In4MgNi(100) surface (I4/mcm, No. 140) (no spin) was studied in r²SCAN+rVV10, where its surface formation energy equals 0.82 J/m².